DFT results

| Compound | Space group | System | Functional | Remark | Highest phonon wavenumber at q = 0 (without LO–TO splitting) [cm⁻¹] | expt. |
|---|---|---|---|---|---|---|
| rhombohedral CdGeN₂ (cadmium germanium nitride) | R3̄m | - | PET-MAD-S 1.6+D3(BJ) (machine-learned potential) | without LO-TO splitting | 652 | - |
| β-elemental tin | I4₁/amd | +1.6% biaxial strain in the (001) plane | PET-OMAD-S (machine-learned potential) | without LO-TO splitting | 118 | unstrained Sn (β-Sn, I41/amd): highest zone-centre phonon = 132.5 cm⁻¹ (Γ5 mode, neutron scattering) |